DFT-r2SCAN run on Ac2H4S2Sr (I4/mmm) finished: formation energy per atom = -1.43 eV/atom